DFT results

Task: estimate the r²SCAN+rVV10 result for cubic Er$_{6}$YS$_{8}$ in Fm$\bar{3}$m, #225 (remark: 4f levels left out).
Answer: calculated bandgap energy 0.0 eV